Ca3Ge4 [P63/m] | DFT (r2SCAN) | in-plane electron effective mass m*ab: 2.1 m₀ | electron mass parallel to the c-axis: 0.72 m₀
Na₂TlInS₄ [P2/m] | DFT (r2SCAN) | conduction-band effective mass at 6° from the a axis: 0.28 m₀ | b-axis electron effective mass: 0.41 m₀ | electron mass 6° off the ab-plane normal: 0.66 m₀
KCuGaF6 [P21/c] | DFT (r2SCAN) | electron effective mass perpendicular to the ab plane: 8.6 m₀ | b-axis electron effective mass: 39 m₀ | effective electron mass in the a direction: 47 m₀
KNa4Br5 [C2/m] | r²SCAN+rVV10 | electron mass in a direction 12° away from the perpendicular to the b–c plane: 0.35 m₀ | electron mass transverse to that direction: 0.34 m₀
Ba2GdMoO6 [C2/m] | r²SCAN+U | effective electron mass in the a direction: 0.53 m₀ | electron effective mass perpendicular to the ab plane: 0.56 m₀
BaAuSbSe₃ [P2₁/m] | r²SCAN+rVV10 | b-axis electron effective mass: 0.15 m₀ | conduction-band effective mass at 2° from the a axis: 0.43 m₀ | electron mass 2° off the ab-plane normal: 6.1 m₀
RbRu₂(P₂O₇)₂ [P1̄] | DFT (r2SCAN) | electron effective mass me* at 4° to [111̄]: 3.3 m₀ | electron effective mass me* at 18° to [11̄1̄]: 30 m₀
K₃Ag₃P₂ [R3̄m] | r²SCAN+rVV10 | in-plane electron effective mass m*ab: 0.23 m₀ | electron mass parallel to the c-axis: 1.8 m₀
RbGdTe2O8 [C2/c] | DFT (r2SCAN) | electron mass 2° off the ab-plane normal: 0.43 m₀ | conduction-band effective mass at 2° from the a axis: 0.59 m₀ | b-axis electron effective mass: 0.63 m₀
LiBiP₂O₇ [P2₁] | DFT (r2SCAN) | electron mass in a direction 7° away from the perpendicular to the b–c plane: 1.6 m₀ | b-axis electron effective mass: 1.8 m₀ | me* (7° from [001]): 3.5 m₀
K₂CaMgP₂ [Ibam] | r²SCAN+rVV10 | electron mass parallel to the c-axis: 0.26 m₀ | effective electron mass in the a direction: 0.28 m₀ | b-axis electron effective mass: 0.38 m₀
Li₂SrMnCl₆ [R3] | r²SCAN+U | in-plane electron effective mass m*ab: 15 m₀ | electron mass parallel to the c-axis: 29 m₀
ZnF₂ [Pbcn] | DFT (r2SCAN) | electron mass parallel to the c-axis: 0.44 m₀ | b-axis electron effective mass: 0.45 m₀ | effective electron mass in the a direction: 0.46 m₀
Ag₄BeF₆ [Cc] | DFT (r2SCAN) | electron mass 5° off the ab-plane normal: 0.53 m₀ | b-axis electron effective mass: 0.59 m₀ | conduction-band effective mass at 5° from the a axis: 0.84 m₀
KScGe₂Br₈ [P1̄] | r²SCAN+rVV10 | electron effective mass me* at 6° to [11̄1̄]: 0.67 m₀ | electron effective mass me* at 25° to [111]: 2.0 m₀ | electron effective mass me* at 7° to [011̄]: 28 m₀
Na₅TlSn₃ [P2₁/c] | DFT (r2SCAN) | electron mass in a direction 23° away from the perpendicular to the b–c plane: 0.21 m₀ | b-axis electron effective mass: 0.51 m₀ | electron effective mass me* at 4° to [101̄]: 0.71 m₀
FrRbAt₂O₆ [Pm] | DFT (r2SCAN) | electron mass parallel to the c-axis: 0.33 m₀ | b-axis electron effective mass: 0.44 m₀ | effective electron mass in the a direction: 0.87 m₀
MgPdPt₂O₆ [Cmmm] | DFT (r2SCAN) | electron mass parallel to the c-axis: 1.6 m₀ | effective electron mass in the a direction: 3.2 m₀ | b-axis electron effective mass: 3.3 m₀
C₁₇H₁₃NO₄Ti [P2₁] | r²SCAN+rVV10 | effective electron mass in the a direction: 1.7 m₀ | b-axis electron effective mass: 3.8 m₀
CaRu(PO₄)₂ [C2/m] | DFT (r2SCAN) | effective electron mass in the a direction: 7.0 m₀ | b-axis electron effective mass: 15 m₀
Ca₂CrRuO₆ [P2₁/c] | r²SCAN+U | b-axis electron effective mass: 1.4 m₀ | conduction-band effective mass along the bc-plane normal: 1.5 m₀ | electron mass parallel to the c-axis: 1.6 m₀
Li₂ZrBr₆ [P3̄1m] | r²SCAN+rVV10 | in-plane electron effective mass m*ab: 2.8 m₀ | electron mass parallel to the c-axis: 10 m₀
CaMo₂O₇ [P2₁] | DFT (r2SCAN) | electron mass in a direction 5° away from the perpendicular to the b–c plane: 7.2 m₀ | b-axis electron effective mass: 21 m₀ | me* (5° from [001]): 33 m₀
CaLaMgTaO₆ [Pc] | DFT (r2SCAN) | b-axis electron effective mass: 1.9 m₀ | me* (16° from [001]): 2.4 m₀ | electron mass in a direction 16° away from the perpendicular to the b–c plane: 5.1 m₀
SrLaMnFeO₆ [Cm] | r²SCAN+U | b-axis electron effective mass: 0.91 m₀ | me* (4° from [001]): 1.0 m₀ | electron mass in a direction 4° away from the perpendicular to the b–c plane: 1.2 m₀
Pd₃PtS₄ [P4₂/m] | DFT (r2SCAN) | in-plane electron effective mass m*ab: 0.54 m₀ | electron mass parallel to the c-axis: 0.83 m₀
RbSrPSe₄ [P2₁/m] | r²SCAN+rVV10 | b-axis electron effective mass: 0.50 m₀ | electron mass parallel to the c-axis: 0.83 m₀ | conduction-band effective mass along the bc-plane normal: 1.2 m₀
MgCdPo₂ [R3m] | r²SCAN+rVV10 | in-plane electron effective mass m*ab: 0.055 m₀ | electron mass parallel to the c-axis: 0.068 m₀
Pb₂MgPuO₈ [Cmmm] | DFT (r2SCAN) | electron mass parallel to the c-axis: 7.2 m₀ | b-axis electron effective mass: 8.0 m₀
Ca2B2O5 [P212121] | DFT (r2SCAN) | effective electron mass in the a direction: 0.44 m₀ | b-axis electron effective mass: 0.61 m₀ | electron mass parallel to the c-axis: 0.66 m₀
δ′-SrSiO₃ [P2₁/c] | DFT (r2SCAN) | electron mass in a direction 20° away from the perpendicular to the b–c plane: 0.43 m₀ | b-axis electron effective mass: 0.45 m₀ | me* (20° from [001]): 0.46 m₀
Mg₂CoH₅ [P4/nmm] | DFT (r2SCAN) | in-plane electron effective mass m*ab: 0.87 m₀ | electron mass parallel to the c-axis: 0.46 m₀